Simulation summary

compound & space group & system & theory & remark & result \\
\hline
AuHfInNb$_3$ & P1 & - & BLYP & doubtful: it includes the strain energy of another functional's geometry & formation energy -0.06 eV per atom \\
Sn4SiGe5 & Imm2 & -1% biaxial strain in the (010) plane & DFT (PBEsol) & - & density of states within about 0.2 eV of the Fermi level 0.091 states/eV per atom; energy relative to the unstrained cell 1.685 meV/atom; mean in-plane stress, positive in tension -1.019 GPa \\